First-principles data

| crystal | symmetry | case | method | remark | volume difference from the pure host crystal per carbon atom [Å3] |
|---|---|---|---|---|---|
| germanium | Fd-3m | ordered alloy with C substituting for 1 of 16 Ge atoms, modeled as electrically neutral Ge15C in a F-43m cell | r2SCAN meta-GGA | good to about 1 Å³ | -23.8 |